DFT results

Formula, Symmetry, expt., Theory, Remark, Result
monolayer WS2 on Cu(110), -, -, r2SCAN+rVV10 with HSE06 band edges, "this method failed a lab check: a barrier's change between two contacts, against spectra", electron barrier 0.563 eV; hole barrier 1.50 eV
"film of cubic Pt(111) on tetragonal AgYTe2(001), coincidence cell 2", -, -, r2SCAN+rVV10 with HSE06 band edges, this method failed a lab check: a barrier's change between two metals on one substrate, electron barrier 0.641 eV; hole barrier 0.796 eV
tetragonal Ti5Se4(100) on top of orthorhombic SrV2O6(001), -, -, r2SCAN+rVV10, this method failed a lab check: work of separation, work of separation 1.08 J/m²
Imma MgB7(010) on Pm-3m BaSnO3(110), -, -, r2SCAN+rVV10 with HSE06 band edges, -, valence offset (film less substrate) 2.50 eV; conduction offset (film less substrate) 2.07 eV
GaSiO3, No. 162, -, HSE06, -, calculated band gap 5.44 eV
Au(111) bonded to brookite-type TiO2(001), -, "Au on TiO2: work of adhesion 0.71 J/m² ((110) face, solid metal particles, ultrahigh vacuum, HRSEM particle shape)", r2SCAN+rVV10, this method failed a lab check: a work of adhesion's change between two substrates, work of separation 0.690 J/m²; work of adhesion (at most twice the metal's surface energy) 0.689 J/m²; contact angle 116 degrees
trigonal CaZn2As2(0001) on top of trigonal MgI2(0001), -, -, r2SCAN+rVV10, -, work of separation 0.296 J/m²; shortest distance across 3.19 Å; interface dipole 0.999 eV
"junction between β-Ga2O3 and β-AlxIn1−xGaO3 (x = 0.75), pseudomorphic on β-Al0.5In0.5GaO3(010)", -, -, a dielectric-dependent hybrid with spin–orbit coupling, this method failed a lab check: barrier for holes, hole barrier from the first layer into the second 0.0283 eV